KIn4 (I4/mmm), wavelength: 633, thickness: 10 by r2SCAN+rVV10 → smallest principal value of ħω_p 2.61 eV, second-largest principal plasma energy ħω_p as a fraction of the largest 1, reflectivity R(λ = 633 nm) 60 %, plasmonic FOM (−Re ε/Im ε) at 633 nm 0.01, L* value 83, redness (a*) -3
La2BiTe (R-3m) by r2SCAN+rVV10 → smallest principal value of ħω_p 3.68 eV, second-largest principal plasma energy ħω_p as a fraction of the largest 0.93, solar absorptance of a flat surface 62 %, light transmittance τ_v of a layer of thickness 10 nm under daylight illumination 48 %, plasmonic FOM (−Re ε/Im ε) at 1064 nm 0.00, reflectivity R(λ = 1064 nm) 15 %